Calculated properties

When a surface Ru atom (bonded to H, 6 Al and 4 Ru, and to C of the adsorbate; 0.1 Å above the adsorbate-free surface's top heavy atom; one of 2 alike) beside intact adsorbed NiCp2 on clean RuAl(110) surface (surface coverage 1.00 nm⁻²) is calculated with RPBE ΔSCF on r2SCAN+rVV10 geometries (remark: its lab check passed, but had no case like this; partly dissociated, with a bond stretched by over 18%), the Ru 3d5/2 chemical shift referenced to the substrate's own Ru 3d5/2 line is 0.09 eV.